At the LDA level, orthorhombic Ti3CoIr2Al6 (Cmmm) shows a near-Fermi-level density of states (DOS, window half-width ≈ 0.4 eV) of 0.677 states/eV per atom.